Simulation summary

Compound; Space group; System; Method; Remark; Highest Γ-point phonon frequency [cm⁻¹]
BaCd2N2; P-3m1, #164; -; DFT (LDA); without LO-TO splitting; 368
Na2InGaTe4; I-4; -; PET-OMAD-S (machine-learned potential); without LO-TO splitting; 207
BaSrCaFeO5; Imm2, #44; at p = 4 GPa; DFT-r2SCAN; "doubtful; without LO-TO splitting"; 592
Cd2HgSnS4; Pmm2, #25; at the lattice parameters of Cd2HgZnS4; DFT-HSE06; without LO-TO splitting; 334
In4NAs2Sb; P3m1, #156; -; DFT-PBEsol; without LO-TO splitting; 489
LiNbO3-type zinc metatitanate; -; uniaxial strain ∥ [0001]: -4.5%; r²SCAN+D3(BJ)-ATM; without LO-TO splitting; 797
HfTiCN; P2/m, #10; -; PET-OMat-S (machine-learned potential); without LO-TO splitting; 683
GaAl2N3; I4/mmm, #139; at p = 10 GPa; PET-MAD-S 1.6 (machine-learned potential); without LO-TO splitting; 743
CsO4Br; F-43m, #216; at the lattice parameters of CsO4Cl; DFT-HSE06; "doubtful: two programs disagree under PBEsol; without LO-TO splitting"; 910
Zr2TiIr2In3; Amm2, #38; -; PET-OMat-S (machine-learned potential); without LO-TO splitting; 229
RbSnScF6; P1; -; DFT-PBEsol; without LO-TO splitting; 562
SrMgZnGa2; I-4m2; +0.75% biaxial strain in the (110) plane; PET-MAD-S 1.6 (machine-learned potential); without LO-TO splitting; 242